Computed values

[hybrid DFT (HSE06)] As dangling bond (backed by one As, one Ga and one In) with O in place of the As near the interface of Al2O3 on As-terminated In0.5Ga0.5As(001), distance from interface 1 0.9 Å, within In0.5Ga0.5As, upper (001) face ending in As and adjoining Al2O3 (remark: one site in one model; shallow levels aren't counted; includes a wider rearrangement of the stack): stable charge with the Fermi level at the VBM of In0.5Ga0.5As = 0.00 e, stable charge with the Fermi level at the CBM of In0.5Ga0.5As = -2 e